Calculated properties

crystal; space group; method; result; experiment
wurtzite LiBr; P6_3mc, #186; the RPA on formation and cohesion (on r²SCAN's orbitals); "atomisation energy per atom within the random phase approximation (RPA) 3.08 eV atom⁻¹; E_f (RPA) -1.79 eV atom⁻¹"; LiBr (Fm-3m): cohesive energy 622.48 kJ/mol (298 K), formation enthalpy -350.52 kJ/mol (298 K)
Zr2N2S; P6_3/mmc, #194; the RPA on formation and cohesion (on r²SCAN's orbitals); atomisation energy per atom within the random phase approximation (RPA) 6.68 eV atom⁻¹; -
SrAl2Sb2O7; R32, #155; the RPA on formation and cohesion (on r²SCAN's orbitals); "atomisation energy per atom within the random phase approximation (RPA) 5.12 eV atom⁻¹; E_f (RPA) -2.57 eV atom⁻¹"; -
CaPb7; Fm-3m, #225; the RPA on formation and cohesion (on r²SCAN's orbitals); "atomisation energy per atom within the random phase approximation (RPA) 2.97 eV atom⁻¹; E_f (RPA) -0.146 eV atom⁻¹"; -
CuNb2CS2; P3m1, #156; the RPA on formation and cohesion (on r²SCAN's orbitals); "atomisation energy per atom within the random phase approximation (RPA) 5.80 eV atom⁻¹; E_f (RPA) -0.85 eV atom⁻¹"; -
rock-salt SnSe; -; the RPA on formation and cohesion (on r²SCAN's orbitals); atomisation energy per atom within the random phase approximation (RPA) 3.27 eV atom⁻¹; SnSe (Pnma): cohesive energy 619 kJ/mol (heats of formation)
γ-eucryptite (LiAlSiO4); Pc; the RPA on formation and cohesion (on r²SCAN's orbitals); "atomisation energy per atom within the random phase approximation (RPA) 5.78 eV atom⁻¹; E_f (RPA) -3.07 eV atom⁻¹"; LiAlSiO4 (eucryptite): formation enthalpy -2123.3 kJ/mol (298.15 K)
Zr6C3O2; C2/m, #12; the RPA on formation and cohesion (on r²SCAN's orbitals); atomisation energy per atom within the random phase approximation (RPA) 7.30 eV atom⁻¹; -
C5H10N2F2; C2/c, #15; the RPA on formation and cohesion (on r²SCAN's orbitals); "atomisation energy per atom within the random phase approximation (RPA) 3.99 eV atom⁻¹; E_f (RPA) -0.32 eV atom⁻¹"; -
SrMg2Pd; Cmcm, #63; the RPA on formation and cohesion (on r²SCAN's orbitals); "atomisation energy per atom within the random phase approximation (RPA) 2.41 eV atom⁻¹; E_f (RPA) -0.45 eV atom⁻¹"; -
NaYS2; R-3m, #166; the RPA on formation and cohesion (on r²SCAN's orbitals); "atomisation energy per atom within the random phase approximation (RPA) 4.87 eV atom⁻¹; E_f (RPA) -2.179 eV atom⁻¹"; -
Mn7Fe; Im-3m, #229; the RPA on formation and cohesion (on r²SCAN's orbitals); atomisation energy per atom within the random phase approximation (RPA) 2.59 eV atom⁻¹; -
Ca3Ga3N5; P-1, #2; the RPA on formation and cohesion (on r²SCAN's orbitals); "atomisation energy per atom within the random phase approximation (RPA) 4.11 eV atom⁻¹; E_f (RPA) -0.771 eV atom⁻¹"; -
cubic perovskite SrSiO3; -; the RPA on formation and cohesion (on r²SCAN's orbitals); "atomisation energy per atom within the random phase approximation (RPA) 5.73 eV atom⁻¹; E_f (RPA) -3.06 eV atom⁻¹"; SrSiO3 (C2/c): formation enthalpy -371.2 kcal/mol, or -3.219 eV/atom (single crystal, 298 K)
Sc4PdZn3; P4/mmm, #123; the RPA on formation and cohesion (on r²SCAN's orbitals); "atomisation energy per atom within the random phase approximation (RPA) 3.34 eV atom⁻¹; E_f (RPA) -0.51 eV atom⁻¹"; -
perovskite CaRuO3; -; the RPA on formation and cohesion (on r²SCAN's orbitals); "atomisation energy per atom within the random phase approximation (RPA) 5.06 eV atom⁻¹; E_f (RPA) -1.96 eV atom⁻¹"; -
Ba3As2P; P-62m, #189; the RPA on formation and cohesion (on r²SCAN's orbitals); "atomisation energy per atom within the random phase approximation (RPA) 3.63 eV atom⁻¹; E_f (RPA) -1.24 eV atom⁻¹"; -
LiC3H2N7·H2O; P-1, #2; the RPA on formation and cohesion (on r²SCAN's orbitals); "atomisation energy per atom within the random phase approximation (RPA) 4.34 eV atom⁻¹; E_f (RPA) -0.09 eV atom⁻¹"; -
AgZnAl; P3m1, #156; the RPA on formation and cohesion (on r²SCAN's orbitals); "atomisation energy per atom within the random phase approximation (RPA) 2.38 eV atom⁻¹; E_f (RPA) -0.02 eV atom⁻¹"; -
Ca2Cu6P5; I4/mmm, #139; the RPA on formation and cohesion (on r²SCAN's orbitals); "atomisation energy per atom within the random phase approximation (RPA) 3.52 eV atom⁻¹; E_f (RPA) -0.489 eV atom⁻¹"; -
L12 TaCo3; -; the RPA on formation and cohesion (on r²SCAN's orbitals); atomisation energy per atom within the random phase approximation (RPA) 5.30 eV atom⁻¹; -
Zr3NbC4; R-3m; the RPA on formation and cohesion (on r²SCAN's orbitals); atomisation energy per atom within the random phase approximation (RPA) 7.59 eV atom⁻¹; -
PbS; Cmcm, #63; the RPA on formation and cohesion (on r²SCAN's orbitals); "atomisation energy per atom within the random phase approximation (RPA) 3.50 eV atom⁻¹; E_f (RPA) -0.631 eV atom⁻¹"; PbS (Fm-3m): cohesive energy 574.2 kJ/mol (298.15 K, atomisation enthalpy at 298 K), formation enthalpy -100 kJ/mol (298 K)
Sr2ScRuO6; P-1, #2; the RPA on formation and cohesion (on r²SCAN's orbitals); "atomisation energy per atom within the random phase approximation (RPA) 5.54 eV atom⁻¹; E_f (RPA) -2.706 eV atom⁻¹"; -